Simulation summary

- SrPdAuAs2, (100) film, about 9 Å thick (on the ordered crystal's own axes), with Cd for the outermost Au: PBEsol mean nearest-neighbour distance 2.658 Å, thickness between the outermost atoms 7.163 Å, first-neighbor distance from a substitutional site to the film's host atoms 2.649 Å
- (100) Nb2Si2W surface (P4/mbm), 6.6 Å thick film: r2SCAN mean nearest-neighbour distance 2.523 Å, separation of the film's two opposite outermost atomic planes 5.244 Å, shortest interatomic distance d_min 2.461 Å
- (110) Hf2MoRu surface (P4/mmm), 6.8 Å thick film: r2SCAN mean nearest-neighbour distance 2.765 Å, separation of the film's two opposite outermost atomic planes 4.732 Å, shortest interatomic distance d_min 2.701 Å
- (110) LaTe3Zr surface (C2/m), 7.8 Å thick film: r2SCAN mean nearest-neighbour distance 2.913 Å, separation of the film's two opposite outermost atomic planes 7.691 Å, shortest interatomic distance d_min 2.726 Å
- (100) FePPd surface (P4/nmm), 9.0 Å thick film: r2SCAN mean nearest-neighbour distance 2.265 Å, separation of the film's two opposite outermost atomic planes 7.957 Å, shortest interatomic distance d_min 2.214 Å
- (11-20) C4MoTi3 surface (R-3m), 6.1 Å thick film: r2SCAN mean nearest-neighbour distance 2.023 Å, separation of the film's two opposite outermost atomic planes 4.608 Å, shortest interatomic distance d_min 1.978 Å
- Y2RuF2 (I4/mmm), (100) surface, 3.5 Å film: PBEsol mean nearest-neighbour distance 2.328 Å, separation of the film's two opposite outermost atomic planes 2.229 Å, shortest interatomic distance d_min 2.255 Å
- NbS2 (P-6m2), sheet, 3 layers: r2SCAN+D3(BJ) mean nearest-neighbour distance 2.472 Å, thickness between the outermost atoms 15.15 Å, average spacing between adjacent layers 6.021 Å